DyHoMgS4 (space group Imma) by DFT (r2SCAN) => electron DOS mass mde 0.45 mₑ, Nc at 300 K 7.5e+18 per cm³, spacing of the two lowest CBs 0.42 eV, valence-band hole effective mass 1.2 mₑ, valence-band density-of-states effective mass 2.7 mₑ, 300 K effective density of valence-band states NV 1.1e+20 per cm³
Ca4MnN8Ta3 (space group R-3m) by DFT (r2SCAN) => magnetic moment per atom 0.29 μ_B/atom
CuMg30VO32 (space group Pmmm) by r²SCAN+U shifted to the HSE06 gap => index of refraction along a at a wavelength of 589 nm 1.80, real part of the refractive index for E ∥ b at 589 nm 1.69, refractive index along the c axis at 589 nm 1.79
CuO8W2Zn (space group P1) by r²SCAN+U => shortest W–O distance 1.77 Å, shortest Cu–O distance 1.97 Å, shortest Zn–O distance 2.02 Å
Hf2GaAl (space group P21/m) by DFT (r2SCAN) => Hf 5d orbital occupancy per atom 3.1, centroid of the occupied Hf 5d PDOS (EF = 0) -1.80 eV, Ga 4s orbital occupancy per atom 1.0, centroid of the occupied Ga 4s PDOS (EF = 0) -7.11 eV, Ga 4p orbital occupancy per atom 2.4, centroid of the occupied Ga 4p PDOS (EF = 0) -3.05 eV
P2Pt8Sr (space group C2/m) by DFT (r2SCAN) => optical dielectric constant (real part, 633 nm) -4.5, imaginary relative permittivity (2nk) at 633 nm 20
MnSbZr (space group Pnma) by DFT (r2SCAN) => volume 19.7 Å3/atom
HfN4Zr4 (space group I4/m) by DFT (r2SCAN) (remark: metallic, and in good metals electrons carry most of the heat) => Pugh ratio (K/G) 1.81, longitudinal speed of sound 6.84 km s⁻¹, transverse wave speed cT 3.85 km s⁻¹, average acoustic velocity 4.29 km s⁻¹, T_Debye 538 K, minimum lattice thermal conductivity κ_min 1.4 W/(m K)